DFT results

α-cristobalite SiO2(101) with 4.9 F per nm², ligand transfer F* + CH3OH → OCH3* + HF, which hands OCH3 to a top Si atom (originally bonded to 3 O and 1 F), 1.63 nm² cell by transition-state theory on HSE06-D3(BJ)//r2SCAN+rVV10 (remark: r2SCAN+rVV10 missed its lab check on barriers) => log10 of the pseudo-first-order rate constant in s⁻¹ per free site, from the gas at 1 Torr and 150 °C -8.8, log10 of the pseudo-first-order rate constant in s⁻¹ per free site, from the gas at 1 Torr and 250 °C -6.9, log10 of the pseudo-first-order rate constant in s⁻¹ per free site, from the gas at 1 Torr and 350 °C -5.6, log10 k_ads→TS (s⁻¹) at 150 °C, adsorbed state as reactant -1.9, log10 k_ads→TS (s⁻¹) at 250 °C, adsorbed state as reactant 0.7, log10 k_ads→TS (s⁻¹) at 350 °C, adsorbed state as reactant 2.4